Calculated properties

Q: What does r²SCAN give for Nb_Sn in O5 Sn1 W1 [Pmc2_1] (1-in-4 replacement) (remark: doubtful: it includes the strain energy of another functional's geometry)?
A: The ΔE_sub is -4.8 eV.

Q: What does LDA give for the (100) surface of ZrTa2Ga9 [C2/m] (20.7 Å film) (remark: doubtful: it includes the strain energy of another functional's geometry)?
A: The surface energy per unit area is 1.6 J/m².

Task: estimate the r²SCAN result for the (11-20) surface of Cd1 Mg1 S5 Zn3 [R3m] (7.7-Å-thick slab).
Answer: IP 6.4 eV

Q: What does PBE give for a film with its surfaces parallel to the (11-20) planes of Cr1 Na1 Se2 (≈8-Å-thick layer, indices in the ordered crystal's lattice basis)?
A: The conduction band minimum below the vacuum level is 4.1 eV.

Task: estimate the PW91+SOC result for Pd [Fm-3m].
Answer: computed bandgap energy 0.0 eV
In experiments on it, the band gap is 0 eV (a metal, no gap).

Q: What does PBE give for Vac_S^{0} (next to 3 Cr and 1 Cu) in Al1 Cr4 Cu1 S8 [F-43m] (pure-element reservoirs, 28-atom supercell)?
A: The energy of formation is 3.0 eV.

Task: estimate the PBE result for the (11-20) surface of LiNbO3-type LiTaO3 (10.4-Å-thick slab).
Answer: conduction band minimum below the vacuum level 3.2 eV

Task: estimate the revPBE result for the (100) surface of TiO2(B) [C2/m] (17.3-Å-thick slab).
Answer: conduction band minimum below the vacuum level 4.4 eV
Measurements on TiO2 (rutile, P42/mnm) find an electron affinity of 3.9 eV (approximate).

Q: What does PBE give for the (100) surface of Ge1 Ni1 Pd1 [P4/nmm] (7.3-Å-thick slab)?
A: The mean density of states in a window of roughly ±0.2 eV centred on EF is 0.466 states/eV per atom.

Task: estimate the SCAN result for the (11-20) surface of Al1 Ga1 In2 N4 [R3m] (5.0-Å-thick slab).
Answer: computed direct band gap 0.751 eV

Q: What does PBEsol give for Vac_O^{0} in Na2 Ni1 O2 [P-3m1] (pure-element reservoirs, 35-atom supercell)?
A: The energy of formation is 2.3 eV.

Task: estimate the r2SCAN+D4 result for Vac_N^{0} in sinoite (Si2N2O) (30-atom supercell).
Answer: computed width of the largest electronic gap close to EF 1.735 eV and computed E_LUMO − E_HOMO 1.322 eV

Q: What does r²SCAN give for RuPt [C2/m] (remark: doubtful: it includes the strain energy of another functional's geometry)?
A: The ΔE_mix vs. P63/mmc Ru and P63/mmc Pt is 68.57 meV per atom.

Q: What does PBEsol give for O_i^{0} in fluorite-type PtAl2 [Fm-3m] (24-atom supercell)?
A: The mean density of states in a window of roughly ±0.4 eV centred on EF is 0.357 states/eV per atom.

Task: estimate the r²SCAN result for a sheet of Si3H (with Br for the outermost H).
Answer: IP 5.5 eV

Q: What does MACE-MPA-0 (machine-learned potential) give for the (010) surface of In1 N2 Sc1 [C2/m] (6.5-Å-thick slab)?
A: The surface energy per unit area is 1.8 J/m².

Task: estimate the r2SCAN+rVV10 result for Vac_O^{0} (site 8 of 8) in Ba4 Fe1 Ni1 O8 [Pc] (pure-element reservoirs, 28-atom supercell) (remark: doubtful: it includes the strain energy of another functional's geometry).
Answer: energy of formation 1.6 eV

Task: estimate the r²SCAN result for Cu1 La1 O4 Sr1 [I4mm].
Answer: mean density of states in a window of roughly ±0.2 eV centred on EF 0.236 states/eV per atom

Task: estimate the PBEsol result for Cl8 K5 Mn1 Na1 [Immm].
Answer: longitudinal wave speed cL in a polycrystal 3.889 km s⁻¹, polycrystalline shear wave velocity 2.176 km s⁻¹ and Debye temperature from elastic constants 232.9 K

Task: estimate the PET-OMAD-S (machine-learned potential) result for rock-salt AlAs.
Answer: Voigt–Reuss–Hill shear modulus 30.41 GPa, Hill Young's modulus EH 81.93 GPa, c11 186.9 GPa, c12 40.61 GPa and c44 15.29 GPa
Experiment gives AlAs (F-43m) a shear modulus of 44 GPa and a Young's modulus of 116 GPa.

Q: What does PBE give for the (10-10) surface of Fe1 Ni1 [R-3m] (3.6-Å-thick slab)?
A: The surface energy per unit area is 2.2 J/m².

Task: estimate the PBE result for the (001) surface of Si2 Ta1 [I4/mmm] (8.2-Å-thick slab).
Answer: work function 4.2 eV
Experimentally, Si2 Ta1 (P6222) has a work function of 4.71 eV (298 K).

Task: estimate the PBEsol result for C1 Ge2 Si7 [Cm].
Answer: mean density of states in a window of roughly ±0.4 eV centred on EF 0.076 states/eV per atom

Q: What does PBE give for the (001) surface of pyrite CuS2 (11.6-Å-thick slab)?
A: The nearest-neighbor distance averaged over all atoms is 2.166 Å, the slab thickness between the outermost nuclei is 9.959 Å and the shortest interatomic distance is 2.034 Å.